First-principles data

According to RPBE//r²SCAN+rVV10, initially bare Si(111), with adatoms and rest atoms (2×2), after adsorbing 3.9 H per nm² (1.53 nm² cell) (remark: r2SCAN+rVV10 missed its lab check on level shifts) has a vacuum-level shift ΔE_vac from the unmodified surface, with the slab-interior potential as reference of -0.34 eV.

According to RPBE//r²SCAN+rVV10, a monoclinic HfO2(001) surface, aminated to give 3.8 bridging NH2 and 3.8 bridging OH per nm², onto which 7.6 HCl per nm² have been adsorbed (surface unit cell of 1.05 nm²) (remark: a rebuilt layer, which a real surface needn't reach; the starting surface has a lower form) has a vacuum-level shift ΔE_vac from the unmodified surface, with the slab-interior potential as reference of 0.53 eV.

At the r²SCAN+rVV10 level, β-Si3N4(10-10) after exchange of 3.0 N/nm² for Cl at a Cl:N ratio of 3:1, starting from the bare surface (surface unit cell of 1.32 nm²) (remark: a rebuilt layer, which a real surface needn't reach; this coverage is unstable against its neighbours, or a lower structure was missed) shows a vacuum-level shift ΔE_vac from the unmodified surface, with the slab-interior potential as reference of -0.05 eV.

According to r²SCAN+rVV10, the initially clean, siloxane-terminated α-quartz SiO2(0001) surface after adsorption of 3.5 HBr molecules per nm² (surface unit cell of 1.44 nm²) (remark: a rebuilt layer, which a real surface needn't reach) has a vacuum-level shift ΔE_vac from the unmodified surface, with the slab-interior potential as reference of -0.59 eV.

According to HSE06//r²SCAN+rVV10, Cl-substituted a-Al2O3 (initially bare, 0.9 O nm⁻² replaced, 2 Cl for each) (surface unit cell of 1.11 nm²) (remark: a rebuilt layer, which a real surface needn't reach; one patch of a glass that a learned potential made) has a vacuum-level shift ΔE_vac from the unmodified surface, with the slab-interior potential as reference of 0.68 eV.

At the rev-vdW-DF2//r²SCAN+rVV10 level, AlN(0001) with 75% of the surface Al atoms terminated by NH2 and 25% by NH3, after replacement of 9.0 NH2/nm² with F (surface unit cell of 1.00 nm²) (remark: the polar slab has an unscreened field) shows a vacuum-level shift ΔE_vac from the unmodified surface, with the slab-interior potential as reference of 1.72 eV.

At the RPBE//r²SCAN+rVV10 level, hydroxylated anatase TiO2(001), with 4.7 terminal OH per nm², after adsorbing 4.7 HCl per nm² (1.28 nm² cell) shows a vacuum-level shift ΔE_vac from the unmodified surface, with the slab-interior potential as reference of 0.66 eV.